First-principles data

Task: estimate the PET-OMat-S (machine-learned potential) result for monoclinic Ag2As2S3SeTe2 [Cm, #8].
Answer: formation enthalpy 0.0 eV/atom

Task: estimate the r²SCAN result for the (11-20) surface of hexagonal PTa [P-6m2, #187] (film thickness 11.6 Å).
Answer: work function 4.2 eV

Task: estimate the LDA result for the (11-20) surface of MgZn4S5 [R3m] (7.8 Å film).
Answer: E_vac − E_VBM 6.3 eV

Q: What does GGA-PBE give for the (11-20) surface of MoSiC2 [R3m] (7.8 Å film)?
A: The mean density of states in a window of roughly ±0.2 eV centred on E_F is 0.472 states/eV per atom.

Q: What does HSE give for the (001) surface of CsGaS2-mC16 [C2/c] (11.0 Å film)?
A: The conduction band minimum below the vacuum level is 2.3 eV.

Task: estimate the GGA-PBEsol result for trigonal HfN4Nb2Ta [P3m1, #156].
Answer: a-axis lattice constant 2.987 angstrom and c-axis length 11.01 angstrom

Task: estimate the PET-OMat-S (machine-learned potential) result for Pb substituting for Ga (site 2 of 3) in GaAlAs2 [P3m1] (1 in 9).
Answer: ΔE_sub 1.5 eV

Q: What does r²SCAN give for a (010) slab of CaH4Sr (film thickness ~14 Å, plane indexed on the ordered lattice, Br replacing the outermost H atoms)?
A: The E_vac − E_VBM is 6.1 eV.

Task: estimate the GGA-PBE result for rhombohedral AgCuNa6O4 [R-3, #148].
Answer: electron effective mass m* 0.77 m0

Q: What does r²SCAN+D3(BJ) give for a two-dimensional structure of monoclinic Br3Ir [C2/m, #12] (2-layer stack)?
A: The conduction band minimum below the vacuum level is 4.0 eV.

Q: What does SevenNet-l3i5 (machine-learned potential) give for a neutral Ga-on-As antisite (site 2 of 6) in In3GaAl2As6 [P3m1] (36-atom cell, from the pure elements)?
A: The E_form is 1.6 eV.

Q: What does WC give for the (11-20) surface of rhombohedral CoNiSi4 [R-3m, #166] (film thickness 3.8 Å)?
A: The mean density of states in a window of roughly ±0.2 eV centred on E_F is 0.487 states/eV per atom.

Task: estimate the GGA-PBE result for a mercury dopant on a cadmium site in tetragonal CdS [I-4m2, #119] (biaxial ε_∥ = +2% on (001), doping level 1/16).
Answer: a-axis lattice constant 4.275 angstrom, c-axis length 5.765 angstrom, average distance from the dopant site to its 4 nearest neighbors 2.602 angstrom and ΔV/V (per-atom volumes) 0.164 %

When AgCl (Fm-3m) is measured, the electron affinity is 3 eV.
Task: estimate the r²SCAN result for the (001) surface of rock salt AgCl [Fm-3m, #225] (film thickness 10.9 Å).
Answer: conduction band minimum below the vacuum level 4.0 eV

Task: estimate the GGA-PBEsol result for the (010) surface of monoclinic Bi3SbSe2Te4 [Cm, #8] (film thickness 4.3 Å).
Answer: E_vac − E_VBM 4.9 eV

Task: estimate the HSE06@PBE result for the (11-20) surface of trigonal CLaLi3Se [P3m1, #156] (film thickness 6.1 Å).
Answer: calculated band gap 1.6 eV